DFT results

Q: What does HSE06+D3(BJ)//r2SCAN+rVV10 give for a cluster of 4 Ni atoms on Si(111) with each top Si atom bonded to one CH3 (lowest-energy isomer identified, without surface reaction) (remark: the same calculation in r2SCAN+rVV10 missed its lab check; an atom lies within the surface; may include a change of the surface itself; includes the cost of raising sunken adatoms to the surface; the flat form isn't level)?
A: The energy gain per atom on clustering of isolated adatoms (positive if clustering is favorable) is -0.17 eV.

Q: What does RPBE give for a 6-atom Cu cluster on TiN(111), with a full layer of O in the places of the next N, and H on one O in three (lowest-energy isomer identified, without surface reaction) (remark: the same calculation in r2SCAN+rVV10 missed its lab check; the intact adatom is only metastable; rests on an intact structure that is metastable against reacting with the surface; an idealized termination)?
A: The energy gain per atom on clustering of isolated adatoms (positive if clustering is favorable) is 1.47 eV and the detachment energy of one atom to an isolated adatom is 1.82 eV.